Simulation summary

α-CaF2, Na-vacancy pair (Na(Ca)–V(Ca))
functional: HSE06
remark: the host may rearrange around Na_Ca–v_Ca(0); the host may rearrange around Na_Ca–v_Ca(-1)
E(0/−) - E_VBM: 1.43 eV
E_CBM - E(0/−): 8.02 eV

N3 Ta1 Zn2 (Cmc21), Ta-on-Zn antisite defect
functional: r2SCAN with HSE06 band edges
E(0/−) - E_VBM: 3.35 eV
E_CBM - E(0/−): 0.14 eV

B1 Ba1 F2 Ga1 O3 (P63/m), Ga-site Si
functional: r2SCAN with HSE06 band edges
PL FWHM (300 K, hole capture, initial charge 0): 0.98 eV

monoclinic HfO2 (P21/c), Ba-Zr pair (Ba(Hf)–Zr(Hf))
functional: HSE06
remark: the host may rearrange around Ba_Hf–Zr_Hf(0)
E(0/2−) - E_VBM: 1.57 eV
E_CBM - E(0/2−): 4.12 eV

Bi4 O11 V2 (P-1), interstitial H
functional: r2SCAN with HSE06 band edges
E(+/0) - E_VBM: 2.18 eV
E_CBM - E(+/0): 1.12 eV

K2ReOCl5 (Pnma), (001) surface, ending in Cl over O, Cl and Cl, from the bulk band edges
functional: r2SCAN+rVV10
EA: 4.60 eV

In3 Zr1 (1 0 1) (I4/mmm), terminated by a half-occupied layer of In, with In and Zr beneath
functional: r2SCAN
isotropic part of the surface stress tensor (positive for tension): 1.6 N/m

alpha-Al2O3 (R-3c), Mg on Al's site next to N on O's site
functional: r2SCAN
remark: Mg_Al–N_O(-2) is lower with its parts further apart
Eb (> 0 is attractive) for (Mg(Al)-N(O))′′ formed from Mg(Al)′ + N(O)′: -1.01 eV

Cu2Mg0.5Mn0.5SiSe4 (Pmn21), statistically disordered mixed crystal
functional: r2SCAN
mean abs. μ_spin in Mn spheres: 4.27 Bohr magnetons

Cd1 Eu1 Sn1 (10-10) (P63mc), CdSn-terminated, with CdSn beneath
functional: r2SCAN
workfunction: 4.26 eV

Ba4SrAu3 (Cc), (100) surface, ending in Sr over Au
functional: r2SCAN
workfunction: 2.50 eV

M'-type TmTaO4 (0 0 1), terminated by a half-occupied layer of O, with a half-occupied layer of O and O beneath, from the bulk band edges
functional: r2SCAN
remark: 4f levels left out
ionization potential (IP): 8.05 eV

UOBr2 (Cm)
functional: r2SCAN+rVV10
centre-to-centre layer separation in the crystal: 7.27 angstrom
minimum interatomic separation between neighbouring layers: 3.81 angstrom

U4Al7Si5 (I4/mmm), (001) surface, ending in 4 Al over 4 Al and, on the other side, ending in Si over 3 Al
functional: r2SCAN
mean surface excess energy per unit area: 1.50 J m-2
mean tensile surface stress averaged over in-plane directions: 0.7 N/m

Cu7 O12 Y1 (1 0 0) (Im-3), YCu3O4-terminated, with 2 O beneath, from the bulk band edges
functional: r2SCAN
ionization potential (IP): 5.18 eV

Cd1 S1 (P63mc), S-on-Cd antisite defect, 2b site (1/3, 2/3, 0.17), under the growth conditions most favorable for the defect
functional: r2SCAN+rVV10 with HSE06 band edges
formation energy E_f of the defect with charge +2 for a Fermi level at the top of the valence band: 1.14 eV
formation energy E_f of the defect with charge +1 for a Fermi level at the top of the valence band: 1.34 eV
formation energy E_f of the defect with charge 0 for a Fermi level at the top of the valence band: 2.11 eV
formation energy E_f of the defect with charge -1 for a Fermi level at the top of the valence band: 3.85 eV
formation energy E_f of the defect with charge -2 for a Fermi level at the top of the valence band: 5.70 eV